Simulation summary

HISS predicts that Ge on Si's site near the interface of pseudomorphic Si0.5Ge0.5 on Si(001) (0.7 Å into the Si from interface 1, at a site bonded to 1 Ge + 3 Si, Fermi level at the VBM of Si0.5Ge0.5, against Ge and Si) (remark: one site in one model; not checked against measurements) has a formation energy (charge 0) of 0.01 eV.
RPBE//rev-vdW-DF2 gives CH3NCH adsorbed on Al/Ru-terminated RuAl(110) (remark: the same calculation in rev-vdW-DF2 missed its lab check) a formation energy (against CH4(g), NH3(g) and H2(g)) of 2.43 eV.
HISS gives oxygen vacancy near the SiO2/GaN(1-100) interface (5.4 Å deep in amorphous SiO2 from interface 1, site coordinated to 2 Si, EF = 0 measured from the GaN VBM, molecular O2 reference) (remark: one site in one model; not checked against measurements) a formation energy (charge +2) of 2.79 eV, a formation energy (charge +1) of 4.83 eV and a formation energy (charge 0) of 5.37 eV.
optB88-vdW//rev-vdW-DF2 gives atomic Ir adsorbed on Al/Ir-terminated IrAl(110) precovered with 6.8 Al(CH3) per nm² (supercell area of 1.02 nm²) (remark: the same calculation in rev-vdW-DF2 missed its lab check on clean surfaces; the layer rearranges into a higher form than its reference, and a lower one may exist) a formation energy (against Ir(s)) of -0.53 eV and a change in adsorption energy from the clean surface (positive if weaker) of -2.09 eV.
HSE06 hybrid DFT predicts that In_Si near the interface of an a-SiO2 layer on a-InGaZnO4 (model #2) (0.3 Å into the amorphous SiO2 from interface 1, at a site bonded to 4 O, Fermi level at the VBM of amorphous InGaZnO4, against tetragonal In and Si) (remark: one site in one model; a hybrid's energy for a metal is a doubtful reference; not checked against measurements) has a formation energy (charge 0) of 6.48 eV and a formation energy (charge -1) of 7.27 eV.
RPBE//rev-vdW-DF2 gives Ni(CH2CHCH2) adsorbed on Al-terminated NiAl(100) (remark: the same calculation in rev-vdW-DF2 missed its lab check) a formation energy (against Ni(s), CH4(g) and H2(g)) of 2.04 eV.
RPBE//rev-vdW-DF2 predicts that COOH adsorbed on CH2CHCHCH2-precovered Ru(0001) with 2.0 CH2CHCHCH2 per nm² (supercell area of 1.02 nm²) (remark: the same calculation in rev-vdW-DF2 missed its lab check on clean surfaces) has a formation energy (against H2O(g), CH4(g) and H2(g)) of 1.76 eV and a change in adsorption energy from the clean surface (positive if weaker) of -0.12 eV.
rev-vdW-DF2 predicts that Ti(cyclo[CCHCHCHCH])(CH3)2Cp adsorbed on Si/Ti-terminated C54-TiSi2(131) (axes a < b < c) (remark: this method missed its lab check; an adsorbate's ring lies on the surface, and has nearly left its metal) has a formation energy (against Ti(s), CH4(g) and H2(g)) of 9.74 eV.
RPBE//rev-vdW-DF2 predicts that OH on F-precovered Rh(111) (9.9 F/nm²) (supercell area of 1.01 nm²) (remark: the same calculation in rev-vdW-DF2 missed its lab check on clean surfaces) has a formation energy (against H2O(g) and H2(g)) of 0.80 eV and a change in adsorption energy from the clean surface (positive if weaker) of 0.26 eV.
r2SCAN+rVV10//rev-vdW-DF2 gives COOH adsorbed on the (110) face of molybdenum with an existing adlayer of 2.3 acac/nm² (1.75 nm² cell, acac: acetylacetonate) (remark: the same calculation in rev-vdW-DF2 missed its lab check on clean surfaces; the layer has a lower arrangement that the search missed) a formation energy (against H2O(g), CH4(g) and H2(g)) of 0.97 eV.
HSE06 hybrid DFT predicts that an In vacancy near the interface of Al2O3 on As-terminated In0.5Ga0.5As(001) (8.4 Å into the In0.5Ga0.5As from interface 2, the lower As-terminated (001) face of In0.5Ga0.5As against Al2O3, at a site bonded to 4 As, Fermi level at the VBM of In0.5Ga0.5As, against tetragonal In) (remark: one site in one model; a hybrid's energy for a metal is a doubtful reference; not checked against measurements) has a formation energy (charge -2) of 4.12 eV and a formation energy (charge -3) of 4.71 eV.
r2SCAN+rVV10//rev-vdW-DF2 predicts that SiH2CH3 on N(CH3)2-covered, Si-terminated TaSi2(10-12) (N(CH3)2 coverage 3.9 nm⁻²) (supercell area of 1.53 nm²) (remark: the same calculation in rev-vdW-DF2 missed its lab check on clean surfaces; the surface itself rearranges) has a formation energy (against CH4(g), SiH4(g) and H2(g)) of -0.66 eV and a change in adsorption energy from the clean surface (positive if weaker) of 0.24 eV.